DFT results

When rhombohedral YLaO<sub>3</sub> in R-3, rhombohedral is calculated with r²SCAN, the volume is 16.0 Å³/atom.
When cubic ordered Ba<sub>0.75</sub>Ca<sub>0.25</sub> in Fm-3m, cubic is calculated with WC, the volume is 49.5 Å³/atom.
We ran HISS on tetragonal InAlLa<sub>2</sub>Ca<sub>4</sub>O<sub>2</sub> in I4/mmm, tetragonal and found that its volume is 24.0 Å³/atom.
When trigonal Sr<sub>2</sub>TeI<sub>2</sub> in P-3m1, trigonal is calculated with r²SCAN+D4, the volume is 42.8 Å³/atom.
When orthorhombic AlMg<sub>4</sub> in Immm, orthorhombic is calculated with GGA-PBEsol, the volume is 21.1 Å³/atom.
When Nb5Pb in Cmmm is calculated with MACE-MPA-0 (machine-learned potential), the volume is 19.1 Å³/atom.
We ran r²SCAN on rhombohedral Al<sub>4</sub>CuMo in R-3m, rhombohedral and found that its volume is 16.8 Å³/atom.
When trigonal Cu<sub>2</sub>Mg<sub>3</sub> in P-3m1, trigonal is calculated with mBEEF, the volume is 17.8 Å³/atom.
We ran HSE on Ag2ZnTiTe4 in I-4 and found that its volume is 31.1 Å³/atom.
When tetragonal AlCuIr<sub>2</sub> in P4mm, tetragonal is calculated with r²SCAN+rVV10, the volume is 13.2 Å³/atom.
When Sr3VAsO8 in R3m is calculated with rev-vdW-DF2, the volume is 14.1 Å³/atom.
When trigonal Al<sub>3</sub>Ga<sub>2</sub>InSb<sub>6</sub> in P3m1, trigonal (at p = 2 GPa) is calculated with GGA-PBEsol, the volume is 28.8 Å³/atom.